DFT results

Crystal, System, Method, Remark, "O 1s binding energy (referenced to the vacuum level of the adsorbate-free surface, calibrated to one measured line) [eV]", Binding energy offset of the oxygen 1s photoemission peak from the substrate's own peak [eV]
α-cristobalite SiO2(101) with 4.9 single silanols per nm², "surface O atom (bonded to Si, and to Sb of the adsorbate; 0.4 Å below the adsorbate-free surface's top heavy atom) beside the adsorbed product of the step O-Sb(NMe2)2* + H2O → O-Sb(NMe2)(OH)* + HNMe2 (earlier: Sb(NMe2)3 binds at O-H and loses NMe2 as HNMe2), coverage 0.61 per nm²", HSE06 ΔSCF on r2SCAN+rVV10 geometries, "its lab check passed, but had no case like this; the product may have lower forms; less sure, as electrons probably drifted into a level that the hole pulls down", 537.18, -0.78
"fluorinated monoclinic HfO2(-111), with 18.3 F per nm²", "O atom (bonded to C and Si, and to Hf of the surface; one of 2 alike) of intact adsorbed Si(OEt)4, coverage 0.76 per nm²", PBEsol ΔSCF on r2SCAN+rVV10 geometries, "its lab check passed, but had no case like this; the surface is metastable, as it has a lower form; a bond of the surface opens", 539.97, 2.14